Simulation summary

optB88-vdW//rev-vdW-DF2 run on Hf(HI)(NH)I adsorbed on the Hf/N-terminated HfN(100) surface (remark: the same calculation in rev-vdW-DF2 missed its lab check; the program warned about an electronic state; some starts fell apart, so it may be short-lived) finished: formation energy relative to Hf(s), HI(g), NH₃(g) and H₂(g) = -4.18 eV
ωB97M-V/SMD//B3LYP-D4 with no outer waters run on [Cd(C₆H₄O₂)(H₂O)₃](aq), distorted square pyramidal, singlet, ligand bound by 2 phenolic O; ligand, in any protonation state: catecholate finished: Wiberg bond order from Cd to the ligand's phenolic O = 0.18, Wiberg bond index (WBI) of the Cd–water bond = 0.10
ωB97M-V/SMD//B3LYP-D4 run on fourth transition state in the aqueous oxidation of the Ge-Si bond of Ge(OH)3-SiH3 (a cluster model of SiGe) by H2O2, 3 further explicit waters, etchant at 1 mol/L, multistep oxidation; at this point: Si-O breaks and H transfer finished: IAO charge on the central Ge atom = 0.86 e, IAO-derived partial atomic charge on the Si being displaced = 1.03 e
r²SCAN run on m-HfO₂, native O interstitial (Oᵢ), net spin 0 μB at charge +2 and 1 μB at charge +1 (remark: one charge would lose its carrier to a band) finished: ΔQ (+2/+1) = 4.58 amu^½ Å, maximum atomic displacement between charge states +2 and +1 = 0.49 Å
RPBE run on single Mo atom adsorbed on Nb(100) (remark: the same calculation in r2SCAN+rVV10 missed its lab check on metal adatoms) finished: energy of adsorption from the free atom (negative for stable adsorption) = -5.597 eV
RPBE run on NH₃ on clean Pt(111), coverage 0.94 per nm², intact finished: shortest N_ads–Pt_surf bond distance = 2.16 Å
optB88-vdW//rev-vdW-DF2 run on CH₃CH(CH₃)CH(CH₃)CH₃ adsorbed on the Ru(10-11) surface (remark: the same calculation in rev-vdW-DF2 missed its lab check) finished: chemisorption or physisorption energy (negative if bound) = -0.89 eV, formation energy relative to CH₄(g) and H₂(g) = 2.28 eV
PBEsol run on the W adatom on bcc W(110), ideal cut (remark: the same calculation in r2SCAN missed its lab check) finished: migration barrier along [001] = 0.97 eV, total diffusion barrier along [001] (formation energy plus migration barrier) = 2.36 eV, activation energy for migration across [001] = 0.97 eV, diffusion activation energy (formation + migration) across [001] = 2.36 eV
r2SCAN+rVV10 run on unpassivated, adsorbate-free Si(001) surface, 2×1, reaction SnH4(g) → SnH3* + H* (dissociative adsorption) at neighbouring atoms of two dimers in one row (bare Ge and bare Ge), 2.36 nm² cell finished: R(Sn-Ge) in the transition-state geometry, new bond = 3.18 Å, R(H-Ge) in the transition-state geometry, new bond = 1.74 Å, R(Sn-H) in the transition-state geometry, bond broken = 1.93 Å, lower bound on the imaginary frequency of the transition state = 59 cm⁻¹
r2SCAN+rVV10 run on one Au atom on free-standing 1H-MoS₂ single layer with one column of S (upper and lower) substituted by O (remark: not checked against measurements) finished: permeation barrier across the sheet, referenced to the landing site = 5.47 eV
r²SCAN run on amorphous InGaZnO_x (In/Ga/Zn molar ratio 1/1/2), In atom (bonded to 5 O; 3.43 Å from the defect) at interstitial H (charge -1; as a hydroxyl; nearest metals Zn at 2.5 Å, Zn at 2.6 Å, Ga at 2.9 Å, In at 3.4 Å and Ga at 3.5 Å) (remark: not checked against measurements; a learned potential made the glass; metals trap two of the electrons, and in HSE06 such forms are almost never as stable as charge +1; without the cell's charged background, about 0.2 eV higher per unit of positive charge; with the core hole its sign may differ) finished: initial-state chemical shift of the In 1s binding energy from its mean in the defect-free film = -0.04 eV, defect-induced initial-state shift in the In 1s binding energy of the same atom = -0.03 eV
r2SCAN+rVV10 run on amorphous hydrogenated silicon with 10 at.% hydrogen content (simulated as H₁₂Si₁₀₈), reaction Si-H + H2O → Si-OH + H2 of one molecule with one Si-H bond, at one 1.49 Å bond picked as typical, with the attacked Si bonded to H at 1.49, H at 1.49, Si at 2.30 and Si at 2.30 Å, and the leaving H to 1 Si, with the molecule beside it, before it reacts (remark: a learned potential made the glass) finished: internuclear distance r between the attacked silicon and the leaving hydrogen = 1.48 Å, internuclear distance r between the attacked silicon and the oxygen of the attacking molecule = 3.26 Å, O(molecule)–H(transferred) distance = 0.97 Å, distance between the leaving H and the transferred H = 2.02 Å